## HfSiO4 in I41/amd, Ge on Hf's site, charge +1, spin 1/2, about C1 symmetry, nucleus: O with 1 Si at 1.68 Å, 1 Ge at 1.93 Å and 1 Hf at 2.37 Å, 2.62 Å from the atom with the most spin
HSE06 results
¹⁷O isotropic hyperfine coupling constant: -6.46 MHz
¹⁷O dipolar hyperfine coupling T (A∥ = a_iso + 2T): -3.55 MHz
Voronoi spin population of the atom: 0.018 electrons
spin-up minus spin-down s occupation in the atom's PAW sphere: 0.001 electrons
p-projected spin magnetization within the atom's PAW sphere: 0.016 electrons

## Co(CO)3(NO) on Si-terminated CoSi2(111) with 5.4 N atoms per nm² preadsorbed, cell cross-section 1.12 nm^2
r²SCAN+rVV10//rev-vdW-DF2 results
remark: the same calculation in rev-vdW-DF2 missed its lab check on clean surfaces; the surface itself rearranges; the layer rearranges into a higher form than its reference, and a lower one may exist; the layer has a lower arrangement that the search missed; may include a further rebuilding of the surface; the layer is metastable
adsorption energy E_ads (negative = bound): -2.03 eV